1. 4H-silicon carbide (P63mc), defect pair of a Si-site vacancy and S on the C site, 4H polytype, charge -1, spin 1/2, on the hexagonal site of C and the quasi-cubic site of Si, about C1 symmetry, nucleus: C with 4 Si at 1.87 to 1.91 Å, 2.91 Å from the atom with the most spin: DD-PBE0 on HSE06 geometries isotropic ¹³C hyperfine coupling a 16.4 MHz, axial ¹³C hyperfine coupling b (A∥ = a + 2b) 4.98 MHz, net spin on the atom (in its Voronoi cell) 0.045 electrons
2. cubic diamond (carbon), defect pair of O on a lattice site and Mg on a lattice site, charge +1, spin 3/2, about Cs symmetry, nucleus: C with 3 C at 1.50 to 1.51 Å and 1 Mg at 2.04 Å, 4.27 Å from the atom with the most spin: r2SCAN on HSE06 geometries (remark: the ground state is unsure; in a test radical the isotropic part was over 25% off the all-electron value) isotropic ¹³C hyperfine coupling a 39.0 MHz, axial ¹³C hyperfine coupling b (A∥ = a + 2b) 13.8 MHz